With HSE06-D3(BJ)//r2SCAN+rVV10 with a ωB97M-V cluster correction, we obtain for the etch step H2O2(g) → OH (on its neighbour Si) + OH (on the site's own Si), with the surface's Si-Si (the named bond) parted, which frees SiF3(OH) (the first reaction of H2O2 near the Si-Si back bond of (*Si)SiF3; once the site has reacted with 2 HF) on Si(111) with a full layer of H, one on each top Si atom (1.15 nm² cell) (remark: not checked against measurements) an E_ads before reaction (negative = bound) of -0.27 eV and a ΔE from the separated reactants to the product of -5.70 eV.